First-principles data

PET-OMAD-S (machine-learned potential) predicts that ZnHg2Mg3Se6 (space group No. 156) has a lowest optical phonon at the zone centre (negative if imaginary) of 15.11 cm⁻¹.

MACE-MPA-0 (machine-learned potential) gives SnNbSr2O6 (space group No. 87) a lowest optical phonon at the zone centre (negative if imaginary) of -80.14 cm⁻¹.

PBE+D3(BJ) predicts that ceria (CeO2) (ε_[110] = +2%, uniaxial) has a lowest optical phonon at the zone centre (negative if imaginary) of 282.8 cm⁻¹.

DFT (PBEsol) predicts that anatase (TiO2) (+1% (001) biaxial strain) has a lowest optical phonon at the zone centre (negative if imaginary) of 121.6 cm⁻¹, a mean electronic relative permittivity of 6.753, a long-wavelength refractive index (mean over directions) of 2.599 and a birefringence (extraordinary less ordinary index) of -0.103. As measured, unstrained TiO2 (anatase, I41/amd) has an electronic permittivity of 6.25 (at 600 nm), a refractive index of 2.5 (visible light, approximate average value) and a size of the birefringence of 0.073 (at 589 nm).

MACE-MPA-0 (machine-learned potential) gives PdAuTa2 (space group No. 47) a lowest optical phonon at the zone centre (negative if imaginary) of 81.04 cm⁻¹.

DFT (PBEsol) predicts that HfN (space group No. 194) has a lowest optical phonon at the zone centre (negative if imaginary) of 140.2 cm⁻¹.

DFT (PBEsol) predicts that TiSrO3 (space group No. 38) (ε_[100] = +1.6%, uniaxial) has a lowest optical phonon at the zone centre (negative if imaginary) of -153.1 cm⁻¹ and a long-wavelength refractive index (mean over directions) of 2.512. In experiments on unstrained TiSrO3 (Pm-3m), the refractive index is 2.417 (at 580 nm).

DFT (PBEsol) predicts that Ca2ZnP2 (space group I4/mmm) has a lowest optical phonon at the zone centre (negative if imaginary) of 64.52 cm⁻¹.